a film of Rb₂Te (110) (Fm-3m) on BaSnO₃ (100) (Pm-3m), lattice match 2 was studied in r2SCAN+rVV10 with HSE06 band edges, where its valence offset (film less substrate) equals 1.80 eV and its conduction offset (film less substrate) equals 1.74 eV.

a film of Bi₂Te₃ (0001) (R-3m) on BiVO₄ (010) (C2/c) was studied in r2SCAN+rVV10 with HSE06 band edges, where its valence offset (film less substrate) equals 2.18 eV and its conduction offset (film less substrate) equals -0.695 eV.

a film of InSiTe₃ (0001) (P-31m) on CdBr₂ (0001) (P6₃mc) [4H polytype] was studied in r2SCAN+rVV10 with HSE06 band edges, where its valence offset (film less substrate) equals 2.52 eV and its conduction offset (film less substrate) equals -0.495 eV.

Within r2SCAN+rVV10 with HSE06 band edges, a film of CaO₂ (001) (I4/mmm) on InGaAs₂ (112) (P-4m2) [zincblende (110)] is found to have a valence offset (film less substrate) of -1.30 eV and a conduction offset (film less substrate) of 3.25 eV.

a film of SrTiO₃ (100) (Pm-3m) on SrTiN₂ (001) (P4/nmm), lattice match 2 was studied in r2SCAN+rVV10 with HSE06 band edges, where its valence offset (film less substrate) equals -2.37 eV and its conduction offset (film less substrate) equals -0.956 eV.

a film of Cs₂TeBr₆ (100) (Fm-3m) on GaAs (100) (F-43m), lattice match 3 was studied in r2SCAN+rVV10 with HSE06 band edges, where its valence offset (film less substrate) equals -2.09 eV and its conduction offset (film less substrate) equals -0.961 eV.

a film of MoO₃ (100) (Pnma) on BiCuS₂ (001) (Pnma) was studied in r2SCAN+rVV10 with HSE06 band edges, where its valence offset (film less substrate) equals -2.26 eV and its conduction offset (film less substrate) equals -0.255 eV.

a film of Ag₂GeO₃ (001) (P2₁2₁2₁) on Si (110) (Fd-3m) was studied in r2SCAN+rVV10 with HSE06 band edges, where its valence offset (film less substrate) equals -0.847 eV and its conduction offset (film less substrate) equals -0.724 eV.

a film of Ho₂O₂Se (01-11) (P-3m1) on Si₃N₄ (10-10) (P6₃/m), lattice match 2 was studied in r2SCAN+rVV10 with HSE06 band edges (remark: 4f levels left out), where its valence offset (film less substrate) equals 1.02 eV and its conduction offset (film less substrate) equals -1.81 eV.

R-3 MnTiO3(0001) on R-3m GeSb2Te4(0001) was studied in r2SCAN+rVV10 with HSE06 band edges, where its valence offset (film less substrate) equals -0.828 eV and its conduction offset (film less substrate) equals 2.30 eV.

a film of Rb₂PtC₂ (10-10) (P-3m1) on MgS (100) (Fm-3m) was studied in r2SCAN+rVV10 with HSE06 band edges, where its valence offset (film less substrate) equals 3.80 eV and its conduction offset (film less substrate) equals 1.45 eV.

a film of Ta₂O₅ (100) (C2/c) on WS₂ (0001) (P6₃/mmc) was studied in r2SCAN+rVV10 with HSE06 band edges, where its valence offset (film less substrate) equals -3.28 eV and its conduction offset (film less substrate) equals -0.0988 eV.

a film of LuTaO₄ (11-1) (P2/c) on CuSbS₂ (001) (Pnma) was studied in r2SCAN+rVV10 with HSE06 band edges, where its valence offset (film less substrate) equals -3.08 eV and its conduction offset (film less substrate) equals 0.987 eV.

Within r2SCAN+rVV10 with HSE06 band edges, a film of LuPO₄ (100) (I4₁/amd) on MgF₂ (110) (P4₂/mnm) is found to have a valence offset (film less substrate) of 1.47 eV and a conduction offset (film less substrate) of 0.128 eV.

Within r2SCAN+rVV10 with HSE06 band edges, a film of LaInO₃ (100) (Pnma) on Cu₂O (110) (Pn-3m), lattice match 2 is found to have a valence offset (film less substrate) of -2.06 eV and a conduction offset (film less substrate) of 0.338 eV.

Within r2SCAN+rVV10 with HSE06 band edges, a film of Si₂CN₄ (100) (Aea2) on NaBr (110) (Fm-3m) is found to have a valence offset (film less substrate) of 0.102 eV and a conduction offset (film less substrate) of 0.533 eV.

a film of Sc₂Se₃ (001) (Fddd) on Cu₂GeS₃ (010) (Cc) was studied in r2SCAN+rVV10 with HSE06 band edges, where its valence offset (film less substrate) equals -0.164 eV and its conduction offset (film less substrate) equals -0.145 eV.

Within r2SCAN+rVV10 with HSE06 band edges, a film of In₂Ge₂O₇ (110) (C2/m) on NaErS₂ (0001) (R-3m) (remark: 4f levels left out) is found to have a valence offset (film less substrate) of -3.30 eV and a conduction offset (film less substrate) of -2.56 eV.

Within r2SCAN+rVV10 with HSE06 band edges, a film of InN (10-10) (P6₃mc) on AlGa₃N₄ (010) (Cm) [wurtzite (11-20)] is found to have a valence offset (film less substrate) of 0.828 eV and a conduction offset (film less substrate) of -2.22 eV.

a film of InSb (110) (F-43m) on Ag₂O₃ (110) (Fdd2) was studied in r2SCAN+rVV10 with HSE06 band edges, where its valence offset (film less substrate) equals 1.56 eV.

a film of GeAsSe (001) (Pnna) on RhF₃ (01-12) (R-3c) was studied in r2SCAN+rVV10 with HSE06 band edges, where its valence offset (film less substrate) equals 1.19 eV and its conduction offset (film less substrate) equals 0.262 eV.

a film of AgCu₂PS₄ (010) (Pmn2₁) on SrTiO₃ (100) (Pm-3m) was studied in r2SCAN+rVV10 with HSE06 band edges, where its valence offset (film less substrate) equals 0.137 eV and its conduction offset (film less substrate) equals -0.705 eV.

a film of TlF (100) (Pbcm) on AlP (110) (F-43m) was studied in r2SCAN+rVV10 with HSE06 band edges, where its valence offset (film less substrate) equals -0.0876 eV and its conduction offset (film less substrate) equals 1.14 eV.

Within r2SCAN+rVV10 with HSE06 band edges, a film of NaCl (100) (Fm-3m) on CaS (100) (Fm-3m) is found to have a valence offset (film less substrate) of -2.65 eV and a conduction offset (film less substrate) of 0.637 eV.